Computed values

1. monoclinic hafnium dioxide, (S_O–Y_Hf) defect complex, q = +3, 3-coordinate O site, point group C1: RPBE at r²SCAN's lattice (remark: the structure may be metastable in r2SCAN; may depend on the cell's size and k-points) minimum S-O bond distance at the defect site 1.669 Å